DFT results

Co₂GeS₄ in I4̄2m was studied in r2SCAN meta-GGA, where its maximum on-site magnetic moment equals 2.20 Bohr magnetons, its J_s equals 0.00 T and its energy of the lowest non-ferromagnetic order relative to the ferromagnetic state equals -141 meV per magnetic atom.
BaCaCrF₇ in P2/c was studied in HSE06 hybrid DFT, where its maximum on-site magnetic moment equals 2.38 Bohr magnetons, its J_s equals 0.24 T and its energy of the lowest non-ferromagnetic order relative to the ferromagnetic state equals 0.0 meV per magnetic atom.
Within r2SCAN meta-GGA, LaRhB in P4/nmm (remark: the magnetic order is undecided) is found to have a maximum on-site magnetic moment of 0.16 Bohr magnetons, a J_s of 0.11 T and a magnitude of the spin polarisation P at the Fermi energy of 2 %.
Y4CoPd3Sb4 in P-43m was studied in r2SCAN+rVV10, where its maximum on-site magnetic moment equals 1.29 Bohr magnetons, its J_s equals 0.00 T, its magnitude of the spin polarisation P at the Fermi energy equals 0.00 % and its energy of the lowest non-ferromagnetic order relative to the ferromagnetic state equals -11 meV per magnetic atom.
CsVF3 in P63/mmc was studied in r2SCAN+U, where its maximum on-site magnetic moment equals 2.21 Bohr magnetons, its J_s equals 0.00 T and its energy of the lowest non-ferromagnetic order relative to the ferromagnetic state equals -116.4 meV per magnetic atom.
Ti2MoCr in C2/m was studied in r2SCAN meta-GGA, where its maximum on-site magnetic moment equals 2.66 Bohr magnetons, its J_s equals 0.00 T, its magnitude of the spin polarisation P at the Fermi energy equals 0.00 % and its energy of the lowest non-ferromagnetic order relative to the ferromagnetic state equals -249 meV per magnetic atom.
Within r2SCAN meta-GGA, SrFe4Si2P2 in I4/mmm is found to have a maximum on-site magnetic moment of 1.05 Bohr magnetons, a J_s of 0.00 T, a magnitude of the spin polarisation P at the Fermi energy of 0.00 % and an energy of the lowest non-ferromagnetic order relative to the ferromagnetic state of -186 meV per magnetic atom.
MgMoCo in F4̄3m was studied in r2SCAN meta-GGA, where its maximum on-site magnetic moment equals 0.59 Bohr magnetons, its J_s equals 0.00 T, its magnitude of the spin polarisation P at the Fermi energy equals 0.00 % and its energy of the lowest non-ferromagnetic order relative to the ferromagnetic state equals -6 meV per magnetic atom.
Ag5TiS4 in P21/c was studied in r2SCAN+rVV10 (remark: the magnetic order is undecided), where its maximum on-site magnetic moment equals 0.10 Bohr magnetons, its J_s equals 0.01 T, its magnitude of the spin polarisation P at the Fermi energy equals 5 % and its energy of the lowest non-ferromagnetic order relative to the ferromagnetic state equals 0.0 meV per magnetic atom.
Within r2SCAN meta-GGA, V₂Mn₂C₃ in R3̄m is found to have a maximum on-site magnetic moment of 1.74 Bohr magnetons, a J_s of 0.00 T, a magnitude of the spin polarisation P at the Fermi energy of 0.00 % and an energy of the lowest non-ferromagnetic order relative to the ferromagnetic state of -38.8 meV per magnetic atom.
Within r2SCAN meta-GGA, SrIrO₄ in P2₁/c is found to have a maximum on-site magnetic moment of 0.91 Bohr magnetons, a J_s of 0.00 T and an energy of the lowest non-ferromagnetic order relative to the ferromagnetic state of -142 meV per magnetic atom.
Within r2SCAN+U, MnVSiO₄ in Pnma is found to have a maximum on-site magnetic moment of 4.23 Bohr magnetons, a J_s of 0.00 T and an energy of the lowest non-ferromagnetic order relative to the ferromagnetic state of -57.1 meV per magnetic atom.
Within r2SCAN meta-GGA, ThMn₂AlGe in I4mm is found to have a maximum on-site magnetic moment of 3.64 Bohr magnetons, a J_s of 0.00 T, a magnitude of the spin polarisation P at the Fermi energy of 0.00 % and an energy of the lowest non-ferromagnetic order relative to the ferromagnetic state of -48 meV per magnetic atom.
MgFeMo₂O₈ in P2 was studied in r2SCAN+U, where its maximum on-site magnetic moment equals 3.41 Bohr magnetons, its J_s equals 0.00 T and its energy of the lowest non-ferromagnetic order relative to the ferromagnetic state equals -3 meV per magnetic atom.
Within r2SCAN meta-GGA, AlCr2TiN4 in R-3m is found to have a maximum on-site magnetic moment of 2.04 Bohr magnetons, a J_s of 0.00 T, a magnitude of the spin polarisation P at the Fermi energy of 0.00 % and an energy of the lowest non-ferromagnetic order relative to the ferromagnetic state of -319 meV per magnetic atom.
Within r2SCAN+rVV10, Fe₃Sb₂ in P2₁/m is found to have a maximum on-site magnetic moment of 2.87 Bohr magnetons, a J_s of 1.07 T, a magnitude of the spin polarisation P at the Fermi energy of 28 % and an energy of the lowest non-ferromagnetic order relative to the ferromagnetic state of 15 meV per magnetic atom.
Within r2SCAN meta-GGA, GdSc3O6 in R-3m is found to have a maximum on-site magnetic moment of 6.85 Bohr magnetons, a J_s of 0.00 T and an energy of the lowest non-ferromagnetic order relative to the ferromagnetic state of -5 meV per magnetic atom.
BaNiInO4 in P21/c was studied in r2SCAN+U (remark: the magnetic order is undecided), where its maximum on-site magnetic moment equals 1.27 Bohr magnetons, its J_s equals 0.13 T, its magnitude of the spin polarisation P at the Fermi energy equals 100 % and its energy of the lowest non-ferromagnetic order relative to the ferromagnetic state equals 3 meV per magnetic atom.
MnGaSi in Pmma was studied in r2SCAN meta-GGA, where its maximum on-site magnetic moment equals 2.31 Bohr magnetons, its J_s equals 0.60 T, its magnitude of the spin polarisation P at the Fermi energy equals 41 % and its energy of the lowest non-ferromagnetic order relative to the ferromagnetic state equals 12 meV per magnetic atom.
BaLaNiRuO₆ in R3 was studied in r2SCAN meta-GGA, where its maximum on-site magnetic moment equals 1.61 Bohr magnetons, its J_s equals 0.00 T and its energy of the lowest non-ferromagnetic order relative to the ferromagnetic state equals -29 meV per magnetic atom.
Within r2SCAN+U, Cu₂NiWO₅ in P1̄ is found to have a maximum on-site magnetic moment of 1.70 Bohr magnetons, a J_s of 0.00 T and an energy of the lowest non-ferromagnetic order relative to the ferromagnetic state of -3.8 meV per magnetic atom.
Within r2SCAN meta-GGA, A15 Nb₃Ge (remark: the magnetic order is undecided) is found to have a maximum on-site magnetic moment of 0.09 Bohr magnetons, a J_s of 0.09 T, a magnitude of the spin polarisation P at the Fermi energy of 9 % and an energy of the lowest non-ferromagnetic order relative to the ferromagnetic state of 1.5 meV per magnetic atom.
alpha-MnMoO₄ in C2/m was studied in r2SCAN meta-GGA, where its maximum on-site magnetic moment equals 4.07 Bohr magnetons, its J_s equals 0.00 T and its energy of the lowest non-ferromagnetic order relative to the ferromagnetic state equals -13 meV per magnetic atom.
Within r2SCAN meta-GGA, GaMoO₂ in P2/m is found to have a maximum on-site magnetic moment of 0.38 Bohr magnetons, a J_s of 0.00 T and an energy of the lowest non-ferromagnetic order relative to the ferromagnetic state of -27 meV per magnetic atom.
Within r2SCAN meta-GGA, RuNb₃O₁₀ in I4/mmm is found to have a maximum on-site magnetic moment of 1.03 Bohr magnetons, a J_s of 0.00 T and an energy of the lowest non-ferromagnetic order relative to the ferromagnetic state of -27 meV per magnetic atom.
Within r2SCAN meta-GGA, BaGd₂PdO₅ in P4/mbm is found to have a maximum on-site magnetic moment of 6.84 Bohr magnetons, a J_s of 0.00 T and an energy of the lowest non-ferromagnetic order relative to the ferromagnetic state of -3 meV per magnetic atom.
CuMgOF₂ in Cc was studied in r2SCAN meta-GGA, where its maximum on-site magnetic moment equals 0.67 Bohr magnetons, its J_s equals 0.00 T and its energy of the lowest non-ferromagnetic order relative to the ferromagnetic state equals -5 meV per magnetic atom.
CoVWN₄ in Imm2 was studied in r2SCAN meta-GGA, where its maximum on-site magnetic moment equals 2.19 Bohr magnetons, its J_s equals 0.31 T and its energy of the lowest non-ferromagnetic order relative to the ferromagnetic state equals 47 meV per magnetic atom.
Within r2SCAN meta-GGA, MnCo₃Ni₄Ge₄ in Pnnm is found to have a maximum on-site magnetic moment of 3.26 Bohr magnetons, a J_s of 0.10 T, a magnitude of the spin polarisation P at the Fermi energy of 8 % and an energy of the lowest non-ferromagnetic order relative to the ferromagnetic state of -56 meV per magnetic atom.
Li12AgTi5Si6O29 in P4mm was studied in HSE06 hybrid DFT (remark: the magnetic order is undecided), where its maximum on-site magnetic moment equals 0.50 Bohr magnetons and its J_s equals 0.02 T.
Within r2SCAN meta-GGA, C14 Laves phase TaFe₂ is found to have a maximum on-site magnetic moment of 2.55 Bohr magnetons, a J_s of 1.24 T, a magnitude of the spin polarisation P at the Fermi energy of 35 % and an energy of the lowest non-ferromagnetic order relative to the ferromagnetic state of 43.5 meV per magnetic atom.
Gd2NiO4 in I4/mmm was studied in r2SCAN+U, where its maximum on-site magnetic moment equals 6.83 Bohr magnetons, its J_s equals 0.00 T and its energy of the lowest non-ferromagnetic order relative to the ferromagnetic state equals -58 meV per magnetic atom.